{"compound": "monoclinic CrNiSi2", "space_group": "#4", "method": "r2SCAN meta-GGA", "crystallographic density D_x [g/cm^3]": 5.96, "E_compound − E_competing phases [meV atom⁻¹]": 64, "cohesive energy per atom [eV/atom]": 4.68, "density of states at the Fermi energy [per eV per atom]": 0.36}
{"compound": "orthorhombic CoGa2O6Pt", "space_group": "#33", "method": "r2SCAN+U", "crystallographic density D_x [g/cm^3]": 7.57, "E_compound − E_competing phases [meV atom⁻¹]": 62}
{"compound": "cubic LaMn6Te8", "space_group": "#225", "method": "r2SCAN meta-GGA", "crystallographic density D_x [g/cm^3]": 6.09, "cohesive energy per atom [eV/atom]": 3.41, "density of states at the Fermi energy [per eV per atom]": 0.26}
{"compound": "triclinic Co4Sn5", "space_group": "#2", "method": "r2SCAN meta-GGA", "crystallographic density D_x [g/cm^3]": 6.20, "E_compound − E_competing phases [meV atom⁻¹]": 74, "cohesive energy per atom [eV/atom]": 3.84, "density of states at the Fermi energy [per eV per atom]": 0.41}
{"compound": "monoclinic C2CrMgO6", "space_group": "#13", "method": "r2SCAN+U+rVV10", "crystallographic density D_x [g/cm^3]": 3.40, "E_compound − E_competing phases [meV atom⁻¹]": 83}
{"compound": "hexagonal NbSbSe4", "space_group": "#187", "method": "r2SCAN+rVV10", "crystallographic density D_x [g/cm^3]": 6.00, "E_compound − E_competing phases [meV atom⁻¹]": 190, "cohesive energy per atom [eV/atom]": 3.85, "density of states at the Fermi energy [per eV per atom]": 0.39}
{"compound": "infinite-layer CaCuO2", "method": "r2SCAN+U", "crystallographic density D_x [g/cm^3]": 4.82, "E_compound − E_competing phases [meV atom⁻¹]": 13}
{"compound": "monoclinic GeRu3Sc", "space_group": "#11", "method": "r2SCAN meta-GGA", "crystallographic density D_x [g/cm^3]": 8.97, "E_compound − E_competing phases [meV atom⁻¹]": 192, "cohesive energy per atom [eV/atom]": 5.68, "density of states at the Fermi energy [per eV per atom]": 0.82}
{"compound": "Co8Si", "space_group": "I4/mmm", "method": "r2SCAN meta-GGA", "crystallographic density D_x [g/cm^3]": 8.49, "E_compound − E_competing phases [meV atom⁻¹]": 55, "cohesive energy per atom [eV/atom]": 4.77, "density of states at the Fermi energy [per eV per atom]": 0.64}
{"compound": "monoclinic C3Mg4SeY2", "space_group": "#14", "method": "r2SCAN meta-GGA", "crystallographic density D_x [g/cm^3]": 3.43, "E_compound − E_competing phases [meV atom⁻¹]": 62, "cohesive energy per atom [eV/atom]": 4.55, "density of states at the Fermi energy [per eV per atom]": 0.26}
{"compound": "tetragonal B2Ni3", "space_group": "#127", "method": "r2SCAN meta-GGA", "crystallographic density D_x [g/cm^3]": 7.91, "E_compound − E_competing phases [meV atom⁻¹]": 87, "cohesive energy per atom [eV/atom]": 5.47, "density of states at the Fermi energy [per eV per atom]": 0.62, "experimental value": "B2Ni3 (phase not stated): density = 7.5 g/cm³ (pycnometric)"}
{"compound": "Ga3S4", "space_group": "P3m1", "system": "no spin", "method": "r2SCAN+rVV10", "crystallographic density D_x [g/cm^3]": 3.88, "cohesive energy per atom [eV/atom]": 3.81}